First-principles data

- a free-standing (110) film of 6 cation layers cut from tetragonal (P42/nmc) Hf0.5Zr0.5O2, indexed on a 3.6 × 3.6 × 5.2 Å cell, Hf and Zr in alternate planes, with 2 × (O replaced by NH) on each face per 26 Å² cell: r2SCAN+rVV10 (remark: not checked against measurements; it may have no barrier to the lower form; only metastable) cation layer 1 effective coordination number (layers numbered from the surface, mean of top and bottom) 4.9, cation layer 2 effective coordination number (layers numbered from the surface, mean of top and bottom) 6.6, cation layer 3 effective coordination number (layers numbered from the surface, mean of top and bottom) 6.6